Computed values

Crystal  Space group  Case  measured  Theory  Remark  Ionisation energy [eV]
monoclinic B1 Cu1 S1 Se1(010) surface  Cc  7.2 Å film  -  HISS  -  6.21
tetragonal Ga1 Sb1(001) surface  P42/mnm  6.5 Å film  Ga1 Sb1 (F-43m): ionisation energy = 4.8 eV (photoemission threshold)  r2SCAN meta-GGA  -  4.89
orthorhombic Au2 Ba1 S4 Sn1(010) surface  I222  7.7 Å film  -  r2SCAN+SOC  -  6.30
rhombohedral Ac1 H1 O1(10-10) surface  R-3m  4.8 Å film  -  BEEF-vdW  -  4.00
orthorhombic Ag1 N1 O3(001) surface  P21212  20.4 Å film  -  r2SCAN+SOC  -  6.65
CsSrBiBr6  P312  (11-20) surface, 3.8 Å film  -  HSE06 hybrid DFT  -  7.10
monoclinic Ga1 In2 P2 Sb1(010) surface  Cm  8.4 Å film  -  DFT-LDA  -  5.12
cubic Cs2 I6 Th1(111) surface  Fm-3m  20.6 Å film  -  GGA-PBEsol  -  5.83
NaYTl2Cl6  R-3  (10-10) surface, 8.7 Å film  -  HSE06 hybrid DFT  -  7.07
monoclinic O2 S2 Sn1 Sr2(010) surface  C2/m  7.6 Å film  -  r2SCAN meta-GGA  -  4.92
GaSF  -  neutral Ga vacancy in a sheet, 48-atom cell  -  WC  doubtful  6.64
Sc4TiO4Se4  C2/m  (110) surface, 10.1 Å film  -  HSE06 hybrid DFT  -  6.08
orthorhombic Pb1 S2 Se1 Sn2(110) surface  Cmc21  5.7 Å film  -  r2SCAN meta-GGA  -  5.04
rhombohedral ordered PbSe0.4Te0.6(11-20) surface  R-3m  8.9 Å film  -  HSE06 hybrid DFT  -  5.04
rhombohedral Li1 Lu1 Te2(11-20) surface  R-3m  10.5 Å film  -  GGA-PBEsol  -  4.66
trigonal Ce2 N2 Se1(11-20) surface  P-3m1  7.8 Å film  -  GGA-PBEsol  -  4.23
monoclinic Cs2 H5 N1(010) surface  Cm  4.4 Å film  -  HSE06 hybrid DFT  -  3.71
monoclinic As1 Cd1 Ge1 P1(010) surface  Cc  8.2 Å film  -  HSEsol  -  5.58
CsHgBrI2  P21/m  (010) surface, 10.1 Å film  -  r2SCAN meta-GGA  -  6.23
monoclinic Cd1 Cl1 O2 Sb1(010) surface  P21/m  10.0 Å film  -  DFT-LDA  -  6.04
rhombohedral O1 Tl2  R-3m  isolated sheet, 4 layers  -  DFT-LDA  -  4.83
rhombohedral Ni1 Rh1 Sb2 Ti2(11-20) surface  R3m  8.4 Å film  -  r2SCAN meta-GGA  -  4.30
trigonal Mg1 Pb1 Se3 Sn1(11-20) surface  P3m1  4.1 Å film  -  WC  -  5.09
Li6NCl3  P-3m1  (11-20) surface, 3.6 Å film  -  GGA-PBEsol  -  3.12